We ran r2SCAN on the YTaSi2 (010) surface (No. 26) (d_slab = 10.6 Å) and found that its average DOS within approximately ±0.2 eV of the Fermi level is 0.548 states/eV per atom. When the tetragonal rutile VO2 (001) surface (d_slab = 5.6 Å) is calculated with LDA, the average DOS within approximately ±0.2 eV of the Fermi level is 0.540 states/eV per atom, the spin polarization around the Fermi energy is 78.10 % and the largest single-site spin moment (m_max) is 1.058 Bohr magnetons. We ran PBE+D3(BJ) on SnPtS2Se2 (No. 12) and found that its average DOS within approximately ±0.2 eV of the Fermi level is 0.061 states/eV per atom. When the (010) surface of La2GaAl2As (Imm2) (8.7 Å film) is calculated with PBEsol, the average DOS within approximately ±0.2 eV of the Fermi level is 0.597 states/eV per atom. When a (001) film of NbC (about 11 Å thick, with Hf for the outermost Nb) is calculated with PBE, the average DOS within approximately ±0.2 eV of the Fermi level is 0.315 states/eV per atom. We ran r2SCAN on a (001) film of MgHg2 (about 14 Å thick (on the ordered crystal's own axes), with Pb for the outermost Hg) and found that its average DOS within approximately ±0.2 eV of the Fermi level is 0.306 states/eV per atom. When the AuBi2 (111) surface (No. 225) (d_slab = 12.3 Å) is calculated with PBE, the average DOS within approximately ±0.2 eV of the Fermi level is 0.598 states/eV per atom. We ran PBEsol on the TiNbO4 (100) surface (No. 119) (d_slab = 7.8 Å) and found that its average DOS within approximately ±0.2 eV of the Fermi level is 0.177 states/eV per atom. We ran PBE on the Ti3CN2 (10-10) surface (No. 164) (d_slab = 10.5 Å) and found that its average DOS within approximately ±0.2 eV of the Fermi level is 0.406 states/eV per atom. When a (111)-oriented film of Fe (approximately 10 Å thick) is calculated with PBE, the average DOS within approximately ±0.2 eV of the Fermi level is 1.554 states/eV per atom, the spin polarization around the Fermi energy is 18.85 % and the largest single-site spin moment (m_max) is 1.546 Bohr magnetons. When AgSe (F-43m) is calculated with PW91, the average DOS within approximately ±0.2 eV of the Fermi level is 0.942 states/eV per atom and the avg. Fermi velocity v_F is 4.789 10⁵ m/s. When W3Mo (No. 71) is calculated with PBE, the average DOS within approximately ±0.2 eV of the Fermi level is 0.484 states/eV per atom and the avg. Fermi velocity v_F is 7.542 10⁵ m/s. When a freestanding sheet of 4Ha-NbSe2 (2 monolayers) is calculated with PBE+D3(BJ), the average DOS within approximately ±0.2 eV of the Fermi level is 0.861 states/eV per atom. When rock-salt LaTe (Fm-3m) is calculated with r2SCAN, the average DOS within approximately ±0.2 eV of the Fermi level is 0.669 states/eV per atom and the avg. Fermi velocity v_F is 6.770 10⁵ m/s. We ran PBE on the BeTiB (11-20) surface (No. 187) (d_slab = 9.8 Å) and found that its average DOS within approximately ±0.2 eV of the Fermi level is 0.588 states/eV per atom. When the Pt2Si3 (0001) surface (No. 194) (d_slab = 12.1 Å) is calculated with r2SCAN, the average DOS within approximately ±0.2 eV of the Fermi level is 0.284 states/eV per atom. We ran r2SCAN on a (110)-oriented film of ScAu2In (thickness ≈ 7 Å, Ag substituted for the outermost Au) (remark: doubtful) and found that its average DOS within approximately ±0.2 eV of the Fermi level is 0.626 states/eV per atom. When the TiVSi4 (001) surface (No. 13) (d_slab = 11.5 Å) is calculated with rev-vdW-DF2, the average DOS within approximately ±0.2 eV of the Fermi level is 0.538 states/eV per atom. When the (010) surface of Ta3CN2 (Amm2) (13.8 Å film) is calculated with LDA, the average DOS within approximately ±0.2 eV of the Fermi level is 0.376 states/eV per atom. We ran r²SCAN+rVV10 on a freestanding sheet of GeIn2Te4 (No. 166) (number of layers: 1) and found that its average DOS within approximately ±0.2 eV of the Fermi level is 0.179 states/eV per atom. We ran LDA on the L12 ScAl3 (111) surface (d_slab = 7.1 Å) and found that its average DOS within approximately ±0.2 eV of the Fermi level is 0.580 states/eV per atom. We ran PW91 on the rock-salt TiN (001) surface (No. 225) (d_slab = 10.6 Å) and found that its average DOS within approximately ±0.2 eV of the Fermi level is 0.436 states/eV per atom. When the Nb2C (11-20) surface (No. 164) (d_slab = 4.7 Å) is calculated with PBE, the average DOS within approximately ±0.2 eV of the Fermi level is 0.873 states/eV per atom. We ran PBE on MnP-type IrSi (No. 62) and found that its average DOS within approximately ±0.2 eV of the Fermi level is 0.402 states/eV per atom.